## MgSi2O5 in P-1
r2SCAN+rVV10 results
bulk modulus K: 159 GPa

## AlCu2Se3 in #9
r2SCAN+rVV10 results
bulk modulus K: 75 GPa